Crystal, Symmetry, System, experimental value, Theory, Remark, Result
MoW3S2Se6, -, 2D slab, -, PBE, doubtful, ionization energy 5.13 eV
rock-salt ScN, -, -, -, rev-vdW-DF2, -, density of states within about 0.2 eV of the Fermi level 0.024 states/eV per atom; shear modulus (Hill average) 163.9 GPa; Young's modulus (Hill average) 389.6 GPa; elastic constant C11 419.6 GPa; elastic constant C12 103.0 GPa; elastic constant C44 167.7 GPa
Cd5ZnS3Se3, #156, "under biaxial strain of +1% in the (0001) plane, other dimensions fixed", -, HSE06@PBE, -, calculated band gap 1.47 eV
Zn2STe, #156, -, ZnS0.5Te0.5 (alloy): band gap = 2.36 eV, LDA, -, calculated band gap 0.30 eV
Ba2TiPbO6, Amm2, +2.25% shear strain between [001] and [010], -, PBEsol, -, calculated smallest direct gap 1.242 eV
CdHgSSe, #25, -, -, PBE, -, bulk modulus 48 GPa
rutile-type NiF2, -, "(001) biaxial strain, ε = +1.6%", "unstrained NiF2 (rutile, P42/mnm): a = 4.65, c = 3.08 Å; unstrained NiF2 (tetragonal, P42/mnm): density = 4.7 g/cm³", PBEsol, -, lattice constant a 4.708 Å; lattice constant c 2.995 Å; density 4.837 g/cm³; mean distance to the nearest neighbour 1.996 Å; shortest distance from F to its first shell of neighbours 1.996 Å; longest distance from F to its first shell of neighbours 2.009 Å
WReSe4, -, "2D slab, lattice parameters set to WReS4 values", -, PBEsol, -, density of states within about 0.2 eV of the Fermi level 0.360 states/eV per atom